Li2SrNi2N2 (Cmmm)
functional: r2SCAN+rVV10
net moment: 0.00 μB/atom

NaNbO2(OH)2 (Fdd2)
functional: DFT-PBEsol
net moment: 0.00 μB/atom

SrRh2SbAs (I4mm)
functional: DFT (r2SCAN)
net moment: 0.00 μB/atom

KSbBr2F2 (P2/c)
functional: r2SCAN+rVV10
net moment: 0.00 μB/atom

KBa4Nb3S12 (P2_1)
functional: r2SCAN+rVV10
net moment: 0.00 μB/atom

Ta3Mo2Rh3Si4 (Pm)
functional: DFT (r2SCAN)
net moment: 0.00 μB/atom

CuScOS (P4/nmm)
functional: DFT (r2SCAN)
net moment: 0.00 μB/atom

BiTe (P-3m1)
functional: vdW-DF-cx
net moment: 0.00 μB/atom